DFT results

ligand exchange [NbOCl(OH)3(H2O)]⁻ + H⁺ + Cl⁻ → [NbOCl2(OH)2(H2O)]⁻ + H2O in water by ωB97M-V/SMD//B3LYP-D4 with 12 explicit outer waters plus a DLPNO-CCSD(T) correction found without them (remark: not checked against measurements, and ωB97M-V/SMD's mean absolute error on binding constants is 1.8 log units) => log10 of the equilibrium constant at 25 °C 0.9
[Sn(OH)6]²⁻ + H2O2 ⇌ [Sn(HO2)(OH)5]²⁻ + H2O in water, ligand, in any protonation state: peroxide by PBE0-D3(BJ)/SMD//B3LYP-D4 with no outer waters (remark: not checked against measurements, and ωB97M-V/SMD's mean absolute error on binding constants is 8.1 log units) => log10 of the equilibrium constant at 25 °C 2.6
the aqueous equilibrium [Sn(OH)4(H2O)2] + C6H8O7 ⇌ [Sn(C6H6O7)(OH)2(H2O)2] + 2 H2O, ligand, in any protonation state: citrate by PBE0-D3(BJ)/SMD//B3LYP-D4 with no outer waters (remark: not checked against measurements, and ωB97M-V/SMD's mean absolute error on binding constants is 8.1 log units) => log10 of the equilibrium constant at 25 °C 9.3
the aqueous equilibrium [WOF4(OH)]⁻ + HF ⇌ [WOF5]⁻ + H2O by ωB97M-V/SMD//B3LYP-D4 with 12 explicit outer waters plus a DLPNO-CCSD(T) correction found without them (remark: not checked against measurements, and ωB97M-V/SMD's mean absolute error on binding constants is 1.8 log units) => log10 of the equilibrium constant at 25 °C 0.1
[SiO2(OH)2]²⁻ + C6H6O2 ⇌ [SiO(C6H4O2)(OH)2]²⁻ + H2O in water, ligand, in any protonation state: catecholate by ωB97M-V/C-PCM//B3LYP-D4 with no outer waters (remark: not checked against measurements, and ωB97M-V/SMD's mean absolute error on binding constants is 8.1 log units) => log10 of the equilibrium constant at 25 °C 11.7
[VO(OH)3](aq) + C2H5NO2(aq) = [VO2(C2H4NO2)(H2O)](aq) + H2O, ligand, in any protonation state: glycinate by ωB97M-V/SMD//B3LYP-D4 with 12 explicit outer waters (remark: not checked against measurements, and ωB97M-V/SMD's mean absolute error on binding constants is 1.8 log units) => log10 of the equilibrium constant at 25 °C 1.9, standard Gibbs energy of reaction at 25 °C -11.1 kJ/mol
the aqueous equilibrium [VO2(H2O)4]⁺ + C6H6O2 ⇌ [VO(C6H5O2)(OH)(H2O)2]⁺ + 2 H2O, ligand, in any protonation state: catecholate by LC-ωPBE-D3(BJ)/SMD//B3LYP-D4 with no outer waters (remark: not checked against measurements, and ωB97M-V/SMD's mean absolute error on binding constants is 8.1 log units) => log10 of the equilibrium constant at 25 °C 0.7
[Ru(OH)4(H2O)2](aq) + NH3(aq) = [Ru(NH3)(OH)4(H2O)](aq) + H2O by r²SCAN-D4/SMD//B3LYP-D4 with no outer waters (remark: not checked against measurements, and ωB97M-V/SMD's mean absolute error on binding constants is 8.1 log units) => log10 of the equilibrium constant at 25 °C 8.1
the aqueous equilibrium [VO(OH)3] + C2H2O4 ⇌ [VO(C2O4)(OH)(H2O)2], ligand, in any protonation state: oxalate by ωB97M-V/SMD//B3LYP-D4 with no outer waters (remark: not checked against measurements, and ωB97M-V/SMD's mean absolute error on binding constants is 8.1 log units) => log10 of the equilibrium constant at 25 °C -0.2, standard Gibbs energy of reaction at 25 °C 0.9 kJ/mol
reaction [MoOF4(HF)] + HF ⇌ [MoF6(H2O)] in aqueous solution by ωB97M-V/SMD//B3LYP-D4 with no outer waters (remark: not checked against measurements, and ωB97M-V/SMD's mean absolute error on binding constants is 8.1 log units) => log10 of the equilibrium constant at 25 °C -17.8, standard Gibbs energy of reaction at 25 °C 101.8 kJ/mol
[Ta(O2)(OH)3(H2O)2](aq) + H2O2(aq) = [Ta(O2)2(OH)(H2O)3](aq) + H2O, ligand, in any protonation state: peroxide by ωB97M-V/SMD//B3LYP-D4 with 12 explicit outer waters (remark: not checked against measurements, and ωB97M-V/SMD's mean absolute error on binding constants is 1.8 log units) => log10 of the equilibrium constant at 25 °C 5.8, standard Gibbs energy of reaction at 25 °C -33.1 kJ/mol
aqueous speciation reaction [TaO(OH)3(H2O)2] + Br⁻ + H⁺ = [TaBr(OH)4(H2O)] + H2O by ωB97M-V/SMD//B3LYP-D4 with 12 explicit outer waters plus a DLPNO-CCSD(T) correction found without them (remark: not checked against measurements, and ωB97M-V/SMD's mean absolute error on binding constants is 1.8 log units) => log10 of the equilibrium constant at 25 °C -6.9
aqueous equilibrium [VO(OH)3] + H3PO4 + H2O ⇌ [VO2(H2PO4)(H2O)3], ligand, in any protonation state: phosphate by DLPNO-CCSD(T)/CBS//B3LYP-D4 plus ωB97M-V/SMD solvation with no outer waters (remark: not checked against measurements, and ωB97M-V/SMD's mean absolute error on binding constants is 8.1 log units; a large T1 diagnostic) => log10 of the equilibrium constant at 25 °C 4.2
the aqueous equilibrium [B(OH)4]⁻ + C4H6O6 ⇌ [B(C4H4O6)(OH)2]⁻ + 2 H2O, ligand, in any protonation state: L-tartrate by ωB97M-V/SMD//B3LYP-D4 with no outer waters (remark: not checked against measurements, and ωB97M-V/SMD's mean absolute error on binding constants is 8.1 log units) => log10 of the equilibrium constant at 25 °C 10.8, standard Gibbs energy of reaction at 25 °C -61.4 kJ/mol
[MoOF5(OH)]²⁻ + HF ⇌ [MoOF6]²⁻ + H2O in water by r²SCAN-D4/SMD//B3LYP-D4 with no outer waters (remark: not checked against measurements, and ωB97M-V/SMD's mean absolute error on binding constants is 8.1 log units) => log10 of the equilibrium constant at 25 °C 6.8
reaction [SiF2(OH)2(H2O)] + HF ⇌ [SiF3(OH)(H2O)2] in aqueous solution by PBE0-D3(BJ)/SMD//B3LYP-D4 with 12 explicit outer waters (remark: not checked against measurements, and ωB97M-V/SMD's mean absolute error on binding constants is 1.8 log units) => log10 of the equilibrium constant at 25 °C 1.6